harmonic transition-state theory on r2SCAN+rVV10//rev-vdW-DF2 gives the elementary step cyclo[CH(O)CH2CHCHCHCH]* → cyclo[CCH2CH(O)CHCHCH]* + H* on the Mo(110) surface (remark: the same calculation in rev-vdW-DF2 missed its lab check on barriers) a log10 kf(200 °C) in s⁻¹ of 7.5, a log10 kf(300 °C) in s⁻¹ of 8.5, a log10 kf(400 °C) in s⁻¹ of 9.2 and a 300 °C reverse rate constant per site at unit coverages, log10(k/s⁻¹) of 3.9.
harmonic transition-state theory on r2SCAN+rVV10//rev-vdW-DF2 predicts that the reaction Ru(CH3C(O)CHC(CH2)O)(acac)2* → Ru(acac)2* + CH3C(O)CHC(CH2)O* on Ru(0001) precovered with 15.7 Si per nm² (1.59 nm² cell, acac: acetylacetonate) (remark: the same calculation in rev-vdW-DF2 missed its lab check on clean surfaces' barriers; the search may have missed a lower arrangement of the layer) has a log10 kf(200 °C) in s⁻¹ of 8.8, a log10 kf(300 °C) in s⁻¹ of 9.5, a log10 kf(400 °C) in s⁻¹ of 10.0 and a 300 °C reverse rate constant per site at unit coverages, log10(k/s⁻¹) of -14.1.